Simulation summary

crystal  symmetry  system  method  remark  surface energy [J/m²]  experiment
rock-salt SrTe  Fm-3m  (110) surface, 14.0 Å film  PBE  -  0.63  -
RhTaO4  I41md  (110) facet, 9.5 Å thin film  revTPSS  doubtful: it includes the strain energy of another functional's geometry  1.39  -
InGa4As5  R3m  (11-20) surface, 8.1 Å film  PBEsol  -  0.61  -
gamma-TaNO  -  (100) facet, 12.4 Å thin film  LDA  doubtful: it includes the strain energy of another functional's geometry  1.21  -
3C-GaP  -  (110) facet, 5.8 Å thin film  PBE+D3(BJ)  doubtful: it includes the strain energy of another functional's geometry  1.07  surface energy = 1.9 J/m² (zinc-blende, (110) face)
WNi4  I4/m  (001) surface, 5.3 Å film  PBE  -  2.74  -
YCu2  Imma  (100) facet, 8.5 Å thin film  PBEsol  -  1.51  -
W2MoSi6  Fmmm  (100) facet, 6.8 Å thin film  SevenNet-0 (machine-learned potential)  -  1.32  -
Rb2SnF6  P-3m1  (10-10) surface, 10.7 Å film  PBE  -  0.16  -
FeMoSi2  P21  (001) surface, 4.7 Å film  PET-OMat-S (machine-learned potential)  -  2.35  -
NaZnSb  P4/nmm  (100) facet, 8.8 Å thin film  PET-OMat-S (machine-learned potential)  -  0.30  -
HfTa2Nb2C5  Cm  (010) facet, 6.7 Å thin film  PET-OMAD-S (machine-learned potential)  -  1.67  -
Ta2NbN3  P-62m  (10-10) facet, 9.0 Å thin film  PBE  doubtful: it includes the strain energy of another functional's geometry  3.27  -
TiGeSi  F222  (110) surface, 8.4 Å film  PBEsol  -  2.14  -
WSnS2Te2  Imm2  (110) facet, 16.1 Å thin film  PBEsol  -  0.25  -
sphalerite ZnTe  -  (110) facet, 13.1 Å thin film  rSCAN  doubtful: it includes the strain energy of another functional's geometry  0.31  surface energy = 0.56 J/m² ((110) face, fracture energy, fracture experiments)